Crystal & Space group & Theory & Remark & Result \\
\hline
AuSiTe & Pnma & r2SCAN+rVV10 & metallic, and in good metals electrons carry most of the heat & Pugh's ductility index (B/G) 2.72; v$_{l}$ 2.73 km s⁻¹; transverse elastic wave velocity v$_{t}$ 1.36 km s⁻¹; Debye-averaged speed of sound 1.52 km s⁻¹; Debye characteristic temperature 153 K; minimum phonon thermal conductivity 0.35 W/m·K \\
TiCoI$_{6}$ & C2/m & r2SCAN+U+rVV10 & - & effective electron mass along c* 2.2 m_e; conduction-band effective mass along a 15 m_e; m$_{e}$* along b 15 m_e \\